peroxide defect formed by hole self-trapping (charge state +2) in amorphous In-Ga-Zn-O (In:Ga:Zn = 1:1:4), averaged over sites at the VBM, E<sub>F</sub> = E<sub>C</sub>, relative to the pristine film by r2SCAN (remark: a learned potential made the glass; not checked against measurements, and a related check on crystals missed) → formation energy (charge +2) 3.03 eV
CH<sub>3</sub>C(C)CH<sub>2</sub> on the (110) surface of tungsten by rev-vdW-DF2 (remark: this method missed its lab check) → formation energy (against CH4(g) and H2(g)) 2.08 eV
Rh(chd) adsorbed on Rh(111), chd: 1,3-cyclohexadiene by RPBE//rev-vdW-DF2 (remark: the same calculation in rev-vdW-DF2 missed its lab check) → formation energy (against Rh(s), CH4(g) and H2(g)) 7.08 eV
MoF<sub>2</sub>* on N-precovered Mo(110), 8.0 N nm⁻², surface cell area 1.12 nm² by RPBE//rev-vdW-DF2 (remark: the same calculation in rev-vdW-DF2 missed its lab check on clean surfaces; the surface itself rearranges) → formation energy (against Mo(s), HF(g) and H2(g)) -1.42 eV, change in adsorption energy from the clean surface (positive if weaker) 0.00 eV
Ru(acac)2(CO) adsorbed on Ru(0001), acac: acetylacetonate by RPBE//rev-vdW-DF2 (remark: the same calculation in rev-vdW-DF2 missed its lab check) → formation energy (against Ru(s), CH4(g), H2O(g) and H2(g)) 15.18 eV
adsorbed Rh(CH<sub>2</sub>CHCH<sub>2</sub>)(CO) on Al/Rh-terminated RhAl(110) by r²SCAN+rVV10//rev-vdW-DF2 (remark: the same calculation in rev-vdW-DF2 missed its lab check) → formation energy (against Rh(s), CH4(g), H2O(g) and H2(g)) 3.82 eV
SiHCl<sub>2</sub> adsorbate on the silicon-terminated (112) face of tetragonal-phase WSi<sub>2</sub> by optB88-vdW//rev-vdW-DF2 (remark: the same calculation in rev-vdW-DF2 missed its lab check; some starts fell apart, so it may be short-lived) → formation energy (against HCl(g), SiH4(g) and H2(g)) -2.75 eV
N occupying the oxygen site in amorphous 1:1:2 In-Ga-Zn oxide, at an O site with original bond lengths of 1.84 and 1.88 Å (Ga–O) and 1.97 Å (Zn–O), E<sub>F</sub> at the CBM, relative to ½N<sub>2</sub> and ½O<sub>2</sub> by r2SCAN (remark: a learned potential made the glass; not checked against measurements, and a related check on crystals missed; one site in one model; includes a lasting rearrangement of the glass) → formation energy (charge +1) 4.55 eV
hole-induced peroxide defect (self-trapped holes, net charge +2) in underdense amorphous InGaZnO<sub>4</sub> (4.75 g/cm³), on atoms at most a few Å from an O site at the VB maximum, starting bond distances to Zn/Zn/In = 1.91/1.98/2.06 Å, E<sub>C</sub> − E<sub>F</sub> = 0, ref. perfect film by DD-PBE0 (remark: a learned potential made the glass; not checked against measurements, and a related check on crystals missed; one site in one model) → formation energy (charge +2) 5.29 eV
fluorine substituting for oxygen in amorphous indium zinc oxide with In:Zn = 1:2, O position with first-shell Zn at 1.86, 1.90, 1.90 Å in the undefected host, E<sub>F</sub> at the CB minimum, (1/2)F<sub>2</sub> and (1/2)O<sub>2</sub> as energy references by HISS (remark: a learned potential made the glass; not checked against measurements; one site in one model) → formation energy (charge +1) -1.09 eV, formation energy (charge -1) 0.76 eV
adsorbed SiH<sub>3</sub>SiH<sub>2</sub> on Co/Si-terminated CoSi(100) by rev-vdW-DF2 (remark: this method missed its lab check) → formation energy (against SiH4(g) and H2(g)) -2.43 eV
surface-bound SiBr<sub>2</sub>CH<sub>3</sub> on (210)-oriented TiSi (silicon termination, axial lengths b < c < a) by r²SCAN+rVV10//rev-vdW-DF2 (remark: the same calculation in rev-vdW-DF2 missed its lab check) → formation energy (against CH4(g), SiH4(g), HBr(g) and H2(g)) -3.09 eV
BC adsorbed at the (011) face of IrSi with Si termination (axis convention b < a < c) by optB88-vdW//rev-vdW-DF2 (remark: the same calculation in rev-vdW-DF2 missed its lab check; the surface itself rearranges) → formation energy (against BH3(g), CH4(g) and H2(g)) 1.80 eV
H_i in a-In-Ga-Zn-O (In:Ga:Zn = 2:2:1), site-averaged, Fermi level at the conduction band minimum (n-type limit), ½H<sub>2</sub> reference by r2SCAN (remark: a learned potential made the glass; not checked against measurements) → formation energy (charge +1) -0.90 eV, formation energy (charge -1, counting only the hydride at -1) 1.31 eV
Al(CH3O)Cl adsorbed on Al-terminated Al3Ta(110) by RPBE//rev-vdW-DF2 (remark: the same calculation in rev-vdW-DF2 missed its lab check) → formation energy (against Al(s), CH4(g), H2O(g), HCl(g) and H2(g)) -1.35 eV
F occupying the oxygen site in amorphous 3:1:1 In-Ga-Zn oxide, O position with first-shell In at 2.06, 2.06, 2.17 Å in the undefected host, E<sub>F</sub> at the CB minimum, (1/2)F<sub>2</sub> and (1/2)O<sub>2</sub> as energy references by r2SCAN (remark: a learned potential made the glass; not checked against measurements; one site in one model) → formation energy (charge +1) -1.34 eV